Q: What does r2SCAN molecular dynamics give for one impact of a neutral 25 eV Kr atom on amorphous SiO2 (1.4 free OH nm⁻²) (incident along the normal, aimed at a point 0.1 Å from the highest Si atom, on a line that passes 1.28 Å from O at the top and 1.96 Å from H 0.1 Å above the top, slab at 0 K) (remark: not checked against measurements; the total energy wasn't well conserved; one trajectory, not a mean; a learned potential made the glass)?
A: The kinetic energy Ek of Kr after scattering from the surface is 0.51 eV and the retained energy fraction of reflected Kr is 2.1 %.